| Compound | Symmetry | System | Method | Remark | Result |
|---|---|---|---|---|---|
| monoclinic Bi6Se2S4Te3 | Cm | - | DFT-r2SCAN | doubtful: it includes the strain energy of another functional's geometry | formation energy per atom -0.4 eV atom⁻¹ |
| monoclinic TiSi4C5 | Cm | - | DFT-r2SCAN | - | a-axis lattice constant 10.40 Å; cell parameter along the b axis 3.118 Å; lattice constant c 7.706 Å; β angle of the conventional unit cell 119.5 degrees |
| Sc4CN | C2/m | - | DFT-PBEsol | - | DOS near EF (about ±0.4 eV) 0.713 states/eV per atom |
| monoclinic Al2Ca3P4 | C2/c | zinc incorporated on the aluminum sublattice (Zn_Al), site fraction 1/8 | r2SCAN+rVV10 | doubtful: it includes the strain energy of another functional's geometry | substitution energy 1.6 eV |
| tetragonal Al4CuMo | I4/mmm | germanium incorporated on the aluminum sublattice (Ge_Al), site fraction 1/16 | DFT-r2SCAN | - | DOS near EF (about ±0.4 eV) 0.195 states/eV per atom |
| WSb2S | C2/m | (110) surface, 15.6 Å film | DFT-r2SCAN | - | mean nearest-neighbour (NN) spacing 2.570 Å; height difference between the highest and lowest nuclei in the film 15.22 Å; shortest interatomic contact 2.241 Å |
| orthorhombic Zn3Zr2 | Fdd2 | (100) surface plane, 4.6 Å thick layer | optPBE-vdW | - | calculated energy gap 0.0 eV |
| Ga2Se5 | C2/m | - | MGGAC | - | harmonic average of the effective mass of holes over crystal directions 0.511 m_e |
| Ti2Se | C2/m | (110) surface, 9.8 Å film | r2SCAN+SOC | - | workfunction 3.5 eV |
| orthorhombic CdSn2Te3 | Fmmm | - | DFT-r2SCAN | - | theoretical density 6.566 g cm⁻³; mean nearest-neighbour (NN) spacing 3.062 Å; mean bond length at the Te site for 6-fold coordination 3.138 Å |
| orthorhombic PtZrGe | Pnma | - | MACE-MPA-0 (machine-learned potential) | - | formation energy per atom -1.0 eV atom⁻¹ |
| tetragonal ZrScTe | P4/nmm | (101) surface plane, 10.9 Å thick layer | r2SCAN+SOC | doubtful: it includes the strain energy of another functional's geometry | E_surf 1.5 J/m2 |